First-principles data

Crystal & Case & Functional & Remark & Result \\
\hline
transition state for the gas-phase silylation reaction PtCl2(CO)2 + Si2H6 → Pt(SiH3)Cl(CO)2 + SiH3Cl & 2-step reaction in the singlet state, step 1 & ωB97X-D3(BJ) & - & r_Pt–Cl (bond cleaved in the reaction) 2.37 Å; MBO(Pt–Cl) for the bond broken during the reaction 0.72; d(Si–Si) of the breaking bond 2.47 Å; Mayer bond order of the breaking Si–Si bond 0.86; platinum–silicon distance for the bond that the reaction forms 2.71 Å; MBO of the Pt–Si bond that forms in the reaction 0.19 \\
gaseous PtCl & - & PBE0-D3(BJ) & spin-orbit coupling is treated only roughly & d_Pt-Cl (central atom-ligand bond) 2.141 Å; central Pt atomic charge from intrinsic atomic orbitals 0.27 e; Bader partial charge on the Pt centre 0.30 e \\
transition state for the gas-phase ligand-exchange reaction PtCl2(CO)2 + SiH2I2 → PtClI(CO)2 + SiH2ClI & singlet reaction channel & ωB97X-D3(BJ) & - & d(Pt–Cl) of the breaking bond 2.61 Å; Mayer bond index of the breaking Pt···Cl bond 0.36; d(Si–I) of the breaking bond 2.51 Å; Mayer bond index of the breaking Si···I bond 0.89; length of the developing platinum–iodine bond 2.70 Å; Mayer bond order of the forming Pt-I bond 0.47 \\
complex of Pt(C2H5)Cl(CO)2 with Zn(C2H5)Cl formed when PtCl2(CO)2 and Zn(C2H5)2 exchange ligands in the gas phase & singlet state & ωB97X-D3(BJ) & - & r_Pt–Cl (bond cleaved in the reaction) 3.21 Å; MBO(Pt–Cl) for the bond broken during the reaction 0.10; r_Zn–C (bond cleaved in the reaction) 3.95 Å; MBO(Zn–C) for the bond broken during the reaction 0.00; platinum–carbon distance for the bond that the reaction forms 2.08 Å; MBO of the Pt–C bond that forms in the reaction 0.85 \\
gaseous PtCl2(cod) & cod: 1,5-cyclooctadiene & PBE0-D3(BJ) & - & d_Pt-Cl (central atom-ligand bond) 2.287 Å; d_min(Pt-C), central atom to ligand 2.140 Å; longest Pt-C bond length, centre to ligand 2.153 Å; central Pt atomic charge from intrinsic atomic orbitals 0.87 e; Bader partial charge on the Pt centre 0.64 e \\
transition state of the gas-phase ligand exchange PtCl2(CO)2 + SiH3N(CH3)2 → Pt(N(CH3)2)Cl(CO)2 + SiH3Cl & singlet reaction channel & ωB97X-D3(BJ) & - & d(Pt–Cl) of the breaking bond 2.83 Å; Mayer bond index of the breaking Pt···Cl bond 0.21; d(Si–N) of the breaking bond 1.96 Å; Mayer bond index of the breaking Si···N bond 0.68; length of the developing platinum–nitrogen bond 2.09 Å; Mayer bond order of the forming Pt-N bond 0.50 \\
encounter complex for gas-phase conversion of PtCl2(CO)2 and AlI3 into PtClI(CO)2 and AlClI2 by ligand exchange & singlet state & ωB97X-D3(BJ) & - & r_Pt–Cl (bond cleaved in the reaction) 2.36 Å; MBO(Pt–Cl) for the bond broken during the reaction 0.54; r_Al–I (bond cleaved in the reaction) 2.50 Å; MBO(Al–I) for the bond broken during the reaction 0.99; platinum–iodine distance for the bond that the reaction forms 3.20 Å; MBO of the Pt–I bond that forms in the reaction 0.22 \\
homogeneous gas reaction PtCl2(CO)2 + SiH2 → Pt(SiH2Cl)Cl(CO)2 (bond insertion) & - & ωB97X-D3(BJ) & - & Pt···Cl distance for the cleaved bond in the product 3.71 Å; residual Pt···Cl Mayer bond order in the product after cleavage of that bond 0.00; interatomic distance R(Pt-Si) of the newly created bond in the product 2.35 Å; Mayer bond order of the new Pt-Si bond in the product 0.85; interatomic distance R(Si-Cl) of the newly created bond in the product 2.08 Å; Mayer bond order of the new Si-Cl bond in the product 1.07 \\
an intermediate of the gas-phase silylation PtCl2(CO)2 + Si2H6 → Pt(SiH3)Cl(CO)2 + SiH3Cl & singlet, whose only reacting bonds are the old Pt-Cl and the new Pt-Si & ωB97X-D3(BJ) & - & r_Pt–Cl (bond cleaved in the reaction) 2.44 Å; MBO(Pt–Cl) for the bond broken during the reaction 0.62; d(Si–Si) of the breaking bond 3.39 Å; Mayer bond order of the breaking Si–Si bond 0.05; platinum–silicon distance for the bond that the reaction forms 2.37 Å; MBO of the Pt–Si bond that forms in the reaction 0.78 \\
gas-phase ligand exchange Pt(acac)2 + AlCl3 → Pt(acac)Cl + Al(acac)Cl2 & acac: acetylacetonate & ωB97X-D3(BJ) & - & d(Pt–Cl) of the new bond in the first product 2.22 Å; BO_Mayer(Pt–Cl) of the new bond in product 1 0.96; Hirshfeld atomic charge of platinum in product 1 0.23 e; new Al–O bond length in the second product 1.80 Å; BO_Mayer(Al–O) of the new bond in product 2 1.56; Hirshfeld charge on Al in the second product 0.47 e \\
gaseous PtCl2(CO)⁺ & doublet, cation of: carbonyldichloroplatinum & ωB97X-D3(BJ) & - & centre-to-ligand Pt–Cl distance 2.180 Å; distance between Pt and C 1.845 Å; angle subtended at Pt by C and Cl 95 °; Cl–Pt–Cl valence angle 169 ° \\